Simulation summary

HSE06 + SOC predicts that rhombohedral Bi4Te3Se3 (No. 160) has a m_e* of 0.30 m_0.
r2SCAN gives monoclinic Cs2Ti6O13 (cesium titanium oxide) (No. 12) a m_e* of 4.10 m_0.
r²SCAN+rVV10 gives tetragonal Rb3TlI4 (rubidium thallium iodide) (No. 139) a m_e* of 0.51 m_0.
r2SCAN gives monoclinic SrCrN2 (strontium chromium nitride) (No. 14) a m_e* of 1.50 m_0.
r2SCAN gives orthorhombic PbIn2S4 (lead indium sulfide) (No. 62) a m_e* of 0.82 m_0.
r2SCAN predicts that α-quartz-type boron arsenate has a m_e* of 0.64 m_0.
r²SCAN+rVV10 gives BaAg2SiSe2S2 (Fmm2) a m_e* of 0.22 m_0.
r2SCAN gives triclinic LiZnBO3 (No. 2) a m_e* of 0.51 m_0.